Simulation summary

SOGGA gives substitutional Ca on the Ba site (CaBa) in K2NiF4-type Ba2ZrO4 (substituted fraction x = 1/10) (remark: doubtful: it includes the strain energy of another functional's geometry) a ΔE_sub of 0.5 eV. r²SCAN gives a (010)-oriented surface of CoNi5Zn6 (Cmmm) (11.6 Å thick film) an average nearest-neighbor distance of 2.449 Å, a slab thickness between the outermost nuclei of 10.23 Å and a minimum interatomic distance of 2.407 Å. r²SCAN predicts that neutral antisite Sn on the Sr sublattice (SnSr) in Sr3Ir4Sn4 (I-42m) (33-atom simulation cell) has a near-Fermi-level density of states (DOS, window half-width ≈ 0.4 eV) of 0.460 states/eV per atom. LDA predicts that substitutional Bi on the S site (BiS) (site 1 of 2) in ordered CdS0.5Se0.5 (I212121) (substituted fraction x = 1/8) has a computed E_gap (HOMO-LUMO) of 0.000 eV. r2SCAN+SOC predicts that CsRb3Te2Cl8Br4 (P-4m2) has a ΔE_mix vs. I4/mmm Cs2TeCl4Br2 and I4/mmm Rb2TeCl4Br2 of 0.879 meV/atom. HISS predicts that a (100)-oriented surface of YTi2Ga2 (I4/mmm) (8.0 Å thick film) has a magnetization M of 0.7 μB/atom. GGA-PBEsol gives a neutral Cu vacancy in Cu2Cr3SbSe8 (R-3m) (28-atom cell) a near-Fermi-level density of states (DOS, window half-width ≈ 0.4 eV) of 0.444 states/eV per atom, a spin polarization near the Fermi level of 42.62 %, a net spin magnetisation per cell of 15.07 Bohr magnetons and a largest local magnetic moment (spin contribution) of 2.679 Bohr magnetons. GGA-PBEsol predicts that L12 FePd3 (Pm-3m) has a mean atomic volume of 14 Å³ per atom.